Calculated properties

Q: What does LAK on r2SCAN geometries give for an O atom (bonded to 1 In, 1 Ga and 1 Zn; 3.80 Å from the defect) at interstitial H (charge +1; as a hydroxyl; nearest metals Zn at 2.4 Å, Zn at 2.4 Å, Ga at 2.7 Å, In at 2.9 Å and Zn at 3.4 Å) in InGaZnO₄ (amorphous, low density, 4.75 g/cm³) (remark: such values missed their lab check; a learned potential made the glass)?
A: The C_Q(¹⁷O) is 4.16 MHz.